Calculated properties

Task: estimate the r2SCAN result for Au at the Mo(110)/Ru(0001) coincidence interface (one impurity atom per 1.05 nm², near-coincidence match of 15:16 surface cells, in-plane rotation 24.7°, misfit accommodated by straining the ruthenium 3% and 0.9%) (remark: this method missed its lab check; an idealized interface, with no sites tried inside the Ru).
Answer: change in ideal work of separation per segregant atom, Rice-Wang thermodynamic model, segregant on the Mo fracture surface (negative if embrittling) -1.01 eV and solute-induced change in work of separation, with the solute on the Mo side after fracture -0.15 J m-2